Simulation summary

compound & symmetry & case & theory & remark & highest zone-center phonon [cm-1] \\
\hline
chromium monocarbide & Fm$\bar{3}$m & under biaxial strain of -3% in the (001) plane & GGA-PBEsol & without LO-TO splitting & 591 \\
ZrTaNb6 & Amm2 & - & GGA-PBEsol & without LO-TO splitting & 215 \\
WSnS$_{4}$ & P$\bar{6}$m2 & - & rev-vdW-DF2 & without LO-TO splitting & 397 \\
Mg$_{4}$Zn$_{2}$Se$_{5}$Te & P3m1 & - & PET-MAD-S 1.6 (machine-learned potential) & without LO-TO splitting & 337 \\
ordered Sc$_{2}$In$_{0.5}$Ga$_{0.5}$N & P$\bar{6}$m2 & - & MACE-MPA-0 (machine-learned potential) & without LO-TO splitting & 414 \\
BaPbI & R$\bar{3}$m & - & vdW-DF3-opt1 & without LO-TO splitting & 118 \\
HfAsO$_{4}$F & C2/m & - & SevenNet-0 (machine-learned potential) & without LO-TO splitting & 912 \\
Hg3ZnS2Se2 & Cmm2 & - & PET-OMat-S+D3(BJ) (machine-learned potential) & without LO-TO splitting & 277 \\